| compound | functional | result |
|---|---|---|
| cubic ZnS (100)/tetragonal Cu2HgGeS4 (001) interface | r²SCAN+rVV10 with HSE06 band edges | barrier height for holes going from ZnS to Cu2HgGeS4 -0.205 eV; barrier height for electrons going from Cu2HgGeS4 to ZnS 2.12 eV |
| I-42m Cu2HgSiTe4(001) on F-43m InP(110) | r²SCAN+rVV10 with HSE06 band edges | barrier height for holes going from Cu2HgSiTe4 to InP 0.818 eV; barrier height for electrons going from InP to Cu2HgSiTe4 0.130 eV |
| cubic GaN (100)/rock-salt LiF (100) interface | r²SCAN+rVV10 with HSE06 band edges | barrier height for holes going from GaN to LiF 5.49 eV; barrier height for electrons going from LiF to GaN -3.36 eV |
| cubic TiPtSn (110)/monoclinic SrBi2O4 (100) interface | r²SCAN+rVV10 with HSE06 band edges | barrier height for holes going from TiPtSn to SrBi2O4 2.74 eV; barrier height for electrons going from SrBi2O4 to TiPtSn 0.417 eV |
| P42/mnm GeO2(100) on P-3m1 CaCd2P2(0001) | r²SCAN+rVV10 with HSE06 band edges | barrier height for holes going from GeO2 to CaCd2P2 -3.61 eV; barrier height for electrons going from CaCd2P2 to GeO2 -1.48 eV |
| Immm Sr2PdO3(001) on I4/mmm Th2N2Te(103) | r²SCAN+rVV10 with HSE06 band edges | barrier height for holes going from Sr2PdO3 to Th2N2Te -1.57 eV; barrier height for electrons going from Th2N2Te to Sr2PdO3 -1.58 eV |
| rhombohedral NaYS2 (0001)/cubic BaSnO3 (100) interface, coincidence cell 3 | r²SCAN+rVV10 with HSE06 band edges | barrier height for holes going from NaYS2 to BaSnO3 1.05 eV; barrier height for electrons going from BaSnO3 to NaYS2 1.65 eV |
| tetragonal Ba2ZnN2 (001)/monoclinic Al2O3 (100) interface | r²SCAN+rVV10 with HSE06 band edges | barrier height for holes going from Ba2ZnN2 to Al2O3 3.40 eV; barrier height for electrons going from Al2O3 to Ba2ZnN2 -2.05 eV |